Computed values

InAl3Te4 (space group P63mc) by SCAN => median energy of optical transitions 4.442 eV
PbSnO2 (space group Pmmn) by rev-vdW-DF2 => median energy of optical transitions 2.375 eV